Calculated properties

formula & symmetry & system & theory & remark & result \\
\hline
AgAl2F7 & P-1 & (10-1) surface & r²SCAN & - & γ_surf 0.53 J/m2 \\
Cu₂Cd₃Ge₄S₁₂ (105) & I-4, #82 & - & r²SCAN & may be polar & γ_surf 0.55 J/m2 \\
CuTcO4 & P3121 & - & r²SCAN & - & magnetization M 0.00 μB per atom \\
CsTaSb₂ & I4/mcm, #140 & - & r2SCAN+rVV10 & - & density 6.06 g/cc; crystal binding energy relative to isolated atoms 3.61 eV per atom; DOS at EF 0.125 per eV per atom \\